crystal	space group	case	functional	remark	result
TaN	P-6m2	Ag on N's site, rich limits set by the pure elements or spontaneous vacancies, ignoring other compounds	DFT-r2SCAN	not checked against measurements; may not be converged with the cell's size	solution energy (Ta-rich, Ag from bulk Ag) 10.23 eV; solution energy (N-rich, Ag from bulk Ag) 12.88 eV
Co_i in amorphous InGaZnO4	-	defect charge +3, E_F at mid-gap, mean over cells (lowest-energy site in each)	r2SCAN+rVV10 on r2SCAN geometries	not checked against measurements; a learned potential made the glass	solution energy (against bulk Co) -1.69 eV; solution energy (against a free Co atom) -6.58 eV
TiSi	Pnma	N interstitial, most stable position, N coordination: 4 Ti + 2 Si, N precursor: NH3, by-product: H2	r2SCAN+rVV10 on rescaled r2SCAN geometries	not checked against measurements	solution energy (without zero-point energy) 1.41 eV; solution energy (with zero-point energy from r2SCAN) 0.97 eV
hydrogenated a-SiC containing 42 atom % H (Si40C44H60 supercell)	-	one Ne atom, at the minimum-energy site of one simulation cell, centre 2.93 Å from the closest atom of the guest-free glass, closest contact Ne···H = 2.93 Å	r2SCAN on r2SCAN+rVV10 geometries	not checked against measurements; the glass is a bond-switching model	solution energy (from the free gas, negative if bound) -0.06 eV